Computed values

Calculations on a (100) slab of Na3Ag2Cl5 (space group #12) (17.2 Å thick layer) with DFT (PBE) yield an electron affinity of 4.27 eV.
Calculations on a (001) slab of Li4NH (space group #88) (9.8 Å thick layer) with DFT (PBEsol) yield an electron affinity of 1.43 eV.
Calculations on the (110) surface of chalcopyrite CuGaTe2 (space group I-42d) (6.4 Å film) with DFT (PBEsol) yield an electron affinity of 4.72 eV.
Calculations on a (0001) slab of InAu3O2 (space group #166) (6.8 Å thick layer) with DFT (PBEsol) yield an electron affinity of 4.30 eV.
With rVV10, we obtain for a 2D sheet of romarchite (SnO) (N = 2 layers) an electron affinity of 3.67 eV. In experiments on SnO (P4/nmm), the electron affinity is 3.8 eV (printed film about 4 nm thick, UPS).
With DFT (PBE), we obtain for the (11-20) surface of Ge5Si2C (space group P3m1) (3.8 Å film) an electron affinity of 4.09 eV.
Calculations on a (010) slab of Na2Ag3Cl5 (space group #12) (3.9 Å thick layer) with DFT (r2SCAN) yield an electron affinity of 2.62 eV.
Calculations on a (001) slab of SiGe (space group #15) (7.2 Å thick hydrogen-passivated film) with DFT (PBEsol) yield an electron affinity of 3.60 eV.
With revPBE+D3(BJ), we obtain for a (0001) slab of β-Si3N4 (4.4 Å thick layer) an electron affinity of 4.39 eV. When Si3N4 (amorphous) is measured, the electron affinity is 2.1 eV.
Calculations on a (010) slab of Al5InP6 (space group #8) (5.9 Å thick layer) with DFT (PBEsol) yield an electron affinity of 5.20 eV.
Calculations on a 2D sheet of Bi2PCl2I (space group #31) (1-layer-thick film) with DFT-LDA yield an electron affinity of 4.18 eV.
With WC, we obtain for a (110) slab of chalcopyrite MgSiAs2 (space group #122) (10.5 Å thick layer) an electron affinity of 4.17 eV.